Simulation summary

According to r²SCAN + Boltzmann transport with a constant mean free path, Rh2Sb in Pnma, orthorhombic (r2SCAN-relaxed structure, b < a < c) (remark: this method missed its lab check) has an ordinary low-field Hall coefficient RH for B ∥ a at 295 K (negative for electrons) of 0.830 ×10⁻¹⁰ m³/C, a 295 K ordinary Hall coeff. (low field, B along b, − for electrons, + for holes) of 9.22 ×10⁻¹⁰ m³/C, a low-field ordinary Hall coefficient RH at 295 K for B ∥ c of 2.79 ×10⁻¹⁰ m³/C and a 295 K ordinary Hall coeff. (low field, avg. over directions, − for electrons, + for holes) of 4.28 ×10⁻¹⁰ m³/C. At the HSE06 + Boltzmann transport with a constant mean free path level, δ′-NbN (structure optimized with r2SCAN) (remark: the same calculation in r2SCAN missed its lab check; a component's sign depends on the scattering that is assumed) shows an ordinary low-field Hall coefficient RH for B ∥ a at 295 K (negative for electrons) of 7.55 ×10⁻¹⁰ m³/C, a low-field ordinary Hall coefficient RH at 295 K for B ∥ c of 5.76 ×10⁻¹⁰ m³/C and a 295 K ordinary Hall coeff. (low field, avg. over directions, − for electrons, + for holes) of 6.96 ×10⁻¹⁰ m³/C. According to r²SCAN + Boltzmann transport with a constant relaxation time, Ga in Cmcm, orthorhombic (geometry optimized at the r²SCAN level, axis convention a < c < b) (remark: this method missed its lab check on Hall coefficients for a constant mean free path; the lattice has imaginary phonons at 295 K in one or more functionals; the mean Hall coefficient's sign depends on the scattering that is assumed) has an ordinary low-field Hall coefficient RH for B ∥ a at 295 K (negative for electrons) of 0.055 ×10⁻¹⁰ m³/C, a 295 K ordinary Hall coeff. (low field, B along b, − for electrons, + for holes) of 0.265 ×10⁻¹⁰ m³/C, a low-field ordinary Hall coefficient RH at 295 K for B ∥ c of 0.077 ×10⁻¹⁰ m³/C and a 295 K ordinary Hall coeff. (low field, avg. over directions, − for electrons, + for holes) of 0.132 ×10⁻¹⁰ m³/C. At the r²SCAN + spin-orbit coupling + Boltzmann transport with a constant mean free path level, YCoIn5 in P4/mmm, tetragonal (structure optimized with r2SCAN) (remark: the same calculation in r2SCAN missed its lab check) shows an ordinary low-field Hall coefficient RH for B ∥ a at 295 K (negative for electrons) of 3.44 ×10⁻¹⁰ m³/C, a low-field ordinary Hall coefficient RH at 295 K for B ∥ c of -3.34 ×10⁻¹⁰ m³/C and a 295 K ordinary Hall coeff. (low field, avg. over directions, − for electrons, + for holes) of 1.18 ×10⁻¹⁰ m³/C. According to PBEsol + Boltzmann transport with a constant mean free path, orthorhombic perovskite SrNbO3 (geometry optimized at the r²SCAN level, axis convention a < c < b) (remark: the same calculation in r2SCAN missed its lab check) has an ordinary low-field Hall coefficient RH for B ∥ a at 295 K (negative for electrons) of -3.08 ×10⁻¹⁰ m³/C, a 295 K ordinary Hall coeff. (low field, B along b, − for electrons, + for holes) of -3.12 ×10⁻¹⁰ m³/C, a low-field ordinary Hall coefficient RH at 295 K for B ∥ c of -3.05 ×10⁻¹⁰ m³/C and a 295 K ordinary Hall coeff. (low field, avg. over directions, − for electrons, + for holes) of -3.08 ×10⁻¹⁰ m³/C. According to HSE06 + Boltzmann transport with a constant mean free path, ZrMoP in P-62m (r2SCAN structure) (remark: the same calculation in r2SCAN missed its lab check; the mean Hall coefficient's sign depends on the scattering that is assumed; so anisotropic that a polycrystal's value can lie far from the mean) has an ordinary low-field Hall coefficient RH for B ∥ a at 295 K (negative for electrons) of 4.58 ×10⁻¹⁰ m³/C, a low-field ordinary Hall coefficient RH at 295 K for B ∥ c of -7.92 ×10⁻¹⁰ m³/C and a 295 K ordinary Hall coeff. (low field, avg. over directions, − for electrons, + for holes) of 0.410 ×10⁻¹⁰ m³/C. At the LAK + Boltzmann transport with a constant mean free path level, BaCu2Sb2 in P4/nmm, tetragonal (structure optimized with r2SCAN) (remark: the same calculation in r2SCAN missed its lab check; so anisotropic that a polycrystal's value can lie far from the mean) shows an ordinary low-field Hall coefficient RH for B ∥ a at 295 K (negative for electrons) of 7.47 ×10⁻¹⁰ m³/C, a low-field ordinary Hall coefficient RH at 295 K for B ∥ c of 2.17 ×10⁻¹⁰ m³/C and a 295 K ordinary Hall coeff. (low field, avg. over directions, − for electrons, + for holes) of 5.70 ×10⁻¹⁰ m³/C. At the r²SCAN + spin-orbit coupling + Boltzmann transport with a constant relaxation time level, SrRu2Ge2 in I4/mmm (r2SCAN structure) (remark: the same calculation in r2SCAN missed its lab check on Hall coefficients for a constant mean free path; the mean Hall coefficient's sign depends on the scattering that is assumed) shows an ordinary low-field Hall coefficient RH for B ∥ a at 295 K (negative for electrons) of -5.57 ×10⁻¹⁰ m³/C, a low-field ordinary Hall coefficient RH at 295 K for B ∥ c of 10.4 ×10⁻¹⁰ m³/C and a 295 K ordinary Hall coeff. (low field, avg. over directions, − for electrons, + for holes) of -0.247 ×10⁻¹⁰ m³/C. At the r²SCAN + spin-orbit coupling + Boltzmann transport with a constant relaxation time level, Zr2Be17 in R-3m, rhombohedral (structure optimized with r2SCAN) (remark: the same calculation in r2SCAN missed its lab check on Hall coefficients for a constant mean free path) shows an ordinary low-field Hall coefficient RH for B ∥ a at 295 K (negative for electrons) of 1.81 ×10⁻¹⁰ m³/C, a low-field ordinary Hall coefficient RH at 295 K for B ∥ c of 1.23 ×10⁻¹⁰ m³/C and a 295 K ordinary Hall coeff. (low field, avg. over directions, − for electrons, + for holes) of 1.61 ×10⁻¹⁰ m³/C. At the r²SCAN + Boltzmann transport with a constant relaxation time level, LuCu2Si2 in I4/mmm, tetragonal (structure optimized with r2SCAN) (remark: this method missed its lab check on Hall coefficients for a constant mean free path) shows an ordinary low-field Hall coefficient RH for B ∥ a at 295 K (negative for electrons) of 1.22 ×10⁻¹⁰ m³/C, a low-field ordinary Hall coefficient RH at 295 K for B ∥ c of 0.272 ×10⁻¹⁰ m³/C and a 295 K ordinary Hall coeff. (low field, avg. over directions, − for electrons, + for holes) of 0.907 ×10⁻¹⁰ m³/C. According to HSE06 + Boltzmann transport with a constant mean free path, alpha-NiAs2 (r2SCAN-relaxed structure, a < b < c) (remark: the same calculation in r2SCAN missed its lab check; a component's sign depends on the scattering that is assumed) has an ordinary low-field Hall coefficient RH for B ∥ a at 295 K (negative for electrons) of -6.48 ×10⁻¹⁰ m³/C, a 295 K ordinary Hall coeff. (low field, B along b, − for electrons, + for holes) of 22.8 ×10⁻¹⁰ m³/C, a low-field ordinary Hall coefficient RH at 295 K for B ∥ c of -5.05 ×10⁻¹⁰ m³/C and a 295 K ordinary Hall coeff. (low field, avg. over directions, − for electrons, + for holes) of 3.76 ×10⁻¹⁰ m³/C. According to LAK + Boltzmann transport with a constant mean free path, BaTiSe3 in P6_3/mmc, hexagonal (structure optimized with r2SCAN) (remark: the same calculation in r2SCAN missed its lab check; without dispersion, so weakly bound layers or chains may lie too far apart; its Fermi surface is small, so slight doping could change this greatly; so anisotropic that a polycrystal's value can lie far from the mean) has an ordinary low-field Hall coefficient RH for B ∥ a at 295 K (negative for electrons) of -79.9 ×10⁻¹⁰ m³/C, a low-field ordinary Hall coefficient RH at 295 K for B ∥ c of 121 ×10⁻¹⁰ m³/C and a 295 K ordinary Hall coeff. (low field, avg. over directions, − for electrons, + for holes) of -12.9 ×10⁻¹⁰ m³/C. According to PBEsol + Boltzmann transport with a constant mean free path, YMgPd in P-62m, hexagonal (structure optimized with r2SCAN) (remark: the same calculation in r2SCAN missed its lab check; the mean Hall coefficient's sign depends on the scattering that is assumed; so anisotropic that a polycrystal's value can lie far from the mean) has an ordinary low-field Hall coefficient RH for B ∥ a at 295 K (negative for electrons) of -1.85 ×10⁻¹⁰ m³/C, a low-field ordinary Hall coefficient RH at 295 K for B ∥ c of 4.60 ×10⁻¹⁰ m³/C and a 295 K ordinary Hall coeff. (low field, avg. over directions, − for electrons, + for holes) of 0.302 ×10⁻¹⁰ m³/C. According to r²SCAN + Boltzmann transport with a constant relaxation time, BaRh2Si2 in P2_1/c, monoclinic (relaxed using the r2SCAN functional, b the shortest axis and a the longest) (remark: this method missed its lab check on Hall coefficients for a constant mean free path; the mean Hall coefficient's sign depends on the scattering that is assumed; so anisotropic that a polycrystal's value can lie far from the mean) has a 295 K ordinary Hall coeff. (low field, avg. over directions, − for electrons, + for holes) of -1.63 ×10⁻¹⁰ m³/C. According to LAK + Boltzmann transport with a constant relaxation time, ZrSn2 in Fddd (r2SCAN structure, axes a < b < c) (remark: the same calculation in r2SCAN missed its lab check on Hall coefficients for a constant mean free path; the mean Hall coefficient's sign depends on the scattering that is assumed) has an ordinary low-field Hall coefficient RH for B ∥ a at 295 K (negative for electrons) of -0.828 ×10⁻¹⁰ m³/C, a 295 K ordinary Hall coeff. (low field, B along b, − for electrons, + for holes) of -1.51 ×10⁻¹⁰ m³/C, a low-field ordinary Hall coefficient RH at 295 K for B ∥ c of -1.61 ×10⁻¹⁰ m³/C and a 295 K ordinary Hall coeff. (low field, avg. over directions, − for electrons, + for holes) of -1.32 ×10⁻¹⁰ m³/C. At the r²SCAN + Boltzmann transport with a constant relaxation time level, SrAl2Si2 in P-3m1, trigonal (structure optimized with r2SCAN) (remark: this method missed its lab check on Hall coefficients for a constant mean free path; the mean Hall coefficient's sign depends on the scattering that is assumed; so anisotropic that a polycrystal's value can lie far from the mean) shows an ordinary low-field Hall coefficient RH for B ∥ a at 295 K (negative for electrons) of -6.90 ×10⁻¹⁰ m³/C, a low-field ordinary Hall coefficient RH at 295 K for B ∥ c of 14.3 ×10⁻¹⁰ m³/C and a 295 K ordinary Hall coeff. (low field, avg. over directions, − for electrons, + for holes) of 0.186 ×10⁻¹⁰ m³/C.